First-principles data

Zn substituting for Al at the Σ5 (310)[001] symmetric tilt grain boundary in L12 Al3Sc (0.95 solute atoms per nm²) was studied in RPBE (remark: not checked against measurements), where its segregation energy from the same sort of site in bulk Al3Sc (negative if bound) (most stable site) equals -0.20 eV.